Calculated properties

## WCu3 in Immm
PET-OMat-S (machine-learned potential) results
energy of formation: 0.43 eV/atom

## Au2CuSn in R3m
BEEF-vdW results
energy of formation: 0.00 eV/atom

## TaHf2Se6 in C2/m
HSE06+D3(BJ) results
remark: doubtful: it includes the strain energy of another functional's geometry
energy of formation: -1.26 eV/atom

## NaSeO2F in P21/m
SevenNet-0 (machine-learned potential) results
energy of formation: -1.51 eV/atom

## PtCu5Ti4 in P3m1
PBEsol results
energy of formation: 0.04 eV/atom

## ScBiO3 in P-3m1
PBEsol results
energy of formation: -2.30 eV/atom

## Zn2HfSiO6 in R3
HSE06 results
energy of formation: -2.44 eV/atom

## MgMn3Hg2Te6 in C2
PET-OMat-S (machine-learned potential) results
energy of formation: -0.25 eV/atom